Computed values

Q: What does r2SCAN-D4//PBE0-D3(BJ) give for the gas-phase reaction GaCl2(OtBu) → GaCl2(OH) + Me2C=CH2 (remark: not checked against measurements)?
A: The reaction enthalpy at 298 K is 63.9 kJ/mol.